compound, space group, functional, result
iron gallium iridium oxide (FeGaIrO6), "P-31c, No. 163", r2SCAN+U, m*_DOS (electrons) 1.1 m₀; effective density of states in the conduction band at 300 K 2.9e+19 cm^-3; separation between the lowest conduction band and the next one of the same spin 0.11 eV; effective mass of a hole (m*_h) 2.6 m₀; hole DOS mass m_dh 4.0 m₀; effective density of states for holes at T = 300 K 2e+20 cm^-3
Rb2LiInF6, Fm-3m, r²SCAN, m*_DOS (electrons) 0.68 m₀; effective density of states in the conduction band at 300 K 1.4e+19 cm^-3; splitting between the lowest and second-lowest conduction bands 3.67 eV; effective mass of a hole (m*_h) 8.5 m₀; hole DOS mass m_dh 29 m₀; effective density of states for holes at T = 300 K 3.9e+21 cm^-3
aluminum chromium molybdenum oxide (AlCrMoO6), "P42nm, No. 102", r2SCAN+U, m*_DOS (electrons) 5.5 m₀; effective density of states in the conduction band at 300 K 3.3e+20 cm^-3; separation between the lowest conduction band and the next one of the same spin 0.08 eV; effective mass of a hole (m*_h) 2.5 m₀; hole DOS mass m_dh 3.7 m₀; effective density of states for holes at T = 300 K 1.8e+20 cm^-3
Zn4AsNCl2, I-4, r²SCAN, m*_DOS (electrons) 0.20 m₀; effective density of states in the conduction band at 300 K 2.3e+18 cm^-3; splitting between the lowest and second-lowest conduction bands 1.75 eV; effective mass of a hole (m*_h) 1.1 m₀; hole DOS mass m_dh 4.2 m₀; effective density of states for holes at T = 300 K 2.2e+20 cm^-3
calcium vanadium tungsten oxide (Ca2VWO6), "P21/c, No. 14", r2SCAN+U, m*_DOS (electrons) 3.0 m₀; effective density of states in the conduction band at 300 K 1.3e+20 cm^-3; separation between the lowest conduction band and the next one of the same spin 0.15 eV; effective mass of a hole (m*_h) 5.4 m₀; hole DOS mass m_dh 7.0 m₀; effective density of states for holes at T = 300 K 4.7e+20 cm^-3
Ag4RhF7, C2/m, r²SCAN, m*_DOS (electrons) 2.4 m₀; effective density of states in the conduction band at 300 K 9.3e+19 cm^-3; splitting between the lowest and second-lowest conduction bands 0.59 eV; effective mass of a hole (m*_h) 4.4 m₀; hole DOS mass m_dh 9.6 m₀; effective density of states for holes at T = 300 K 7.5e+20 cm^-3
Cs2MgMnBr6, R-3m, r2SCAN+U+rVV10, m*_DOS (electrons) 0.56 m₀; effective density of states in the conduction band at 300 K 1e+19 cm^-3; separation between the lowest conduction band and the next one of the same spin 0.23 eV; effective mass of a hole (m*_h) 2.6 m₀; hole DOS mass m_dh 3.9 m₀; effective density of states for holes at T = 300 K 1.9e+20 cm^-3
neodymium tungstate, "C2/c, No. 15", r²SCAN, m*_DOS (electrons) 1.9 m₀; effective density of states in the conduction band at 300 K 6.7e+19 cm^-3; splitting between the lowest and second-lowest conduction bands 0.12 eV; effective mass of a hole (m*_h) 6.3 m₀; hole DOS mass m_dh 6.1 m₀; effective density of states for holes at T = 300 K 3.8e+20 cm^-3
Cs3Tl(SO4)2, "P-3m1, No. 164", r²SCAN, m*_DOS (electrons) 0.60 m₀; effective density of states in the conduction band at 300 K 1.2e+19 cm^-3; splitting between the lowest and second-lowest conduction bands 0.53 eV; effective mass of a hole (m*_h) 5.7 m₀; hole DOS mass m_dh 7.1 m₀; effective density of states for holes at T = 300 K 4.7e+20 cm^-3
rubidium sodium plutonium oxide (RbNaPuO3), "P21/m, No. 11", r²SCAN, m*_DOS (electrons) 15 m₀; effective density of states in the conduction band at 300 K 1.5e+21 cm^-3; separation between the lowest conduction band and the next one of the same spin 0.17 eV; hole DOS mass m_dh 18 m₀; effective density of states for holes at T = 300 K 1.9e+21 cm^-3; separation of the two highest valence bands in the VBM spin channel 0.07 eV
PrMo2SbO9, "C2/c, No. 15", r²SCAN, m*_DOS (electrons) 3.8 m₀; effective density of states in the conduction band at 300 K 1.9e+20 cm^-3; splitting between the lowest and second-lowest conduction bands 0.00 eV; effective mass of a hole (m*_h) 12 m₀; hole DOS mass m_dh 7.1 m₀; effective density of states for holes at T = 300 K 4.8e+20 cm^-3
C11H16BNO4, P21, r2SCAN+rVV10, m*_DOS (electrons) 3.3 m₀; effective density of states in the conduction band at 300 K 1.5e+20 cm^-3; splitting between the lowest and second-lowest conduction bands 0.07 eV; effective mass of a hole (m*_h) 5.0 m₀; hole DOS mass m_dh 6.3 m₀; effective density of states for holes at T = 300 K 4e+20 cm^-3
barium rhodium oxide (Ba3Rh2O9), "R-3c, No. 167", r²SCAN, m*_DOS (electrons) 15 m₀; effective density of states in the conduction band at 300 K 1.4e+21 cm^-3; separation between the lowest conduction band and the next one of the same spin 0.00 eV; effective mass of a hole (m*_h) 4.4 m₀; hole DOS mass m_dh 13 m₀; effective density of states for holes at T = 300 K 1.2e+21 cm^-3
potassium silver chromium chloride (KAg2CrCl6), "R3, No. 146", r2SCAN+U+rVV10, m*_DOS (electrons) 14 m₀; effective density of states in the conduction band at 300 K 1.2e+21 cm^-3; separation between the lowest conduction band and the next one of the same spin 0.02 eV; ΔE from CBM to opposite-spin CBM 1.21 eV; effective mass of a hole (m*_h) 3.2 m₀; hole DOS mass m_dh 6.9 m₀
barium silver fluoride (BaAg2F6), "C2/c, No. 15", r²SCAN, m*_DOS (electrons) 22 m₀; effective density of states in the conduction band at 300 K 2.6e+21 cm^-3; separation between the lowest conduction band and the next one of the same spin 0.00 eV; effective mass of a hole (m*_h) 19 m₀; hole DOS mass m_dh 13 m₀; effective density of states for holes at T = 300 K 1.2e+21 cm^-3
BaYAgSeS2, Cmcm, r2SCAN+rVV10, m*_DOS (electrons) 0.90 m₀; effective density of states in the conduction band at 300 K 2.1e+19 cm^-3; splitting between the lowest and second-lowest conduction bands 0.33 eV; effective mass of a hole (m*_h) 0.84 m₀; hole DOS mass m_dh 1.0 m₀; effective density of states for holes at T = 300 K 2.5e+19 cm^-3
potassium cerium magnesium sulfide (K2CeMgS4), "P2/m, No. 10", r2SCAN+rVV10, m*_DOS (electrons) 36 m₀; effective density of states in the conduction band at 300 K 5.4e+21 cm^-3; splitting between the lowest and second-lowest conduction bands 0.01 eV; effective mass of a hole (m*_h) 2.7 m₀; hole DOS mass m_dh 4.4 m₀; effective density of states for holes at T = 300 K 2.3e+20 cm^-3
cesium gallium selenide (Cs3GaSe3), "P21/c, No. 14", r2SCAN+rVV10, m*_DOS (electrons) 0.32 m₀; effective density of states in the conduction band at 300 K 4.5e+18 cm^-3; splitting between the lowest and second-lowest conduction bands 0.13 eV; effective mass of a hole (m*_h) 6.6 m₀; hole DOS mass m_dh 10 m₀; effective density of states for holes at T = 300 K 8.2e+20 cm^-3
C16H24Br4N2Zn, P1, r2SCAN+rVV10, m*_DOS (electrons) 8.4 m₀; effective density of states in the conduction band at 300 K 6.1e+20 cm^-3; splitting between the lowest and second-lowest conduction bands 0.02 eV; effective mass of a hole (m*_h) 10 m₀; hole DOS mass m_dh 12 m₀; effective density of states for holes at T = 300 K 9.8e+20 cm^-3
sodium actinium tantalum sulfide (NaAc2TaS6), "R-3, No. 148", r2SCAN+rVV10, m*_DOS (electrons) 2.7 m₀; effective density of states in the conduction band at 300 K 1.1e+20 cm^-3; splitting between the lowest and second-lowest conduction bands 0.21 eV; effective mass of a hole (m*_h) 0.55 m₀; hole DOS mass m_dh 0.55 m₀; effective density of states for holes at T = 300 K 1e+19 cm^-3
inverse spinel nickel gallate, "Imma, No. 74", r2SCAN+U, m*_DOS (electrons) 0.34 m₀; effective density of states in the conduction band at 300 K 5e+18 cm^-3; separation between the lowest conduction band and the next one of the same spin 0.31 eV; effective mass of a hole (m*_h) 1.8 m₀; hole DOS mass m_dh 3.1 m₀; effective density of states for holes at T = 300 K 1.3e+20 cm^-3
titanium technetium rhodium germanide (TiTcRhGe), "F-43m, No. 216", r²SCAN, m*_DOS (electrons) 8.6 m₀; effective density of states in the conduction band at 300 K 6.4e+20 cm^-3; splitting between the lowest and second-lowest conduction bands 0.00 eV; effective mass of a hole (m*_h) 0.18 m₀; hole DOS mass m_dh 0.43 m₀; effective density of states for holes at T = 300 K 7.1e+18 cm^-3
RbAuPo2, "P4/mbm, No. 127", r2SCAN+rVV10, m*_DOS (electrons) 4.0 m₀; effective density of states in the conduction band at 300 K 2e+20 cm^-3; splitting between the lowest and second-lowest conduction bands 0.00 eV; effective mass of a hole (m*_h) 0.93 m₀; hole DOS mass m_dh 1.8 m₀; effective density of states for holes at T = 300 K 6.3e+19 cm^-3
C10H18O4S2, P21/c, r2SCAN+rVV10, m*_DOS (electrons) 9.0 m₀; effective density of states in the conduction band at 300 K 6.8e+20 cm^-3; splitting between the lowest and second-lowest conduction bands 0.00 eV; effective mass of a hole (m*_h) 6.3 m₀; hole DOS mass m_dh 10 m₀; effective density of states for holes at T = 300 K 8.1e+20 cm^-3